Simulation summary

Crystal	Space group	System	Method	Signed HSE06 gap of the bands employed (negative when valence and conduction bands overlap) [eV]
La3Au3Bi4	I-43d, cubic	temperature: 900, bands: hse06, doping: 20	r²SCAN's bands fitted to HSE06's (without spin-orbit coupling)	0.75
La3Au3Bi2Sb2	I2_13, cubic	temperature: 900, bands: hse06, doping: 20	r²SCAN's bands fitted to HSE06's (without spin-orbit coupling)	0.80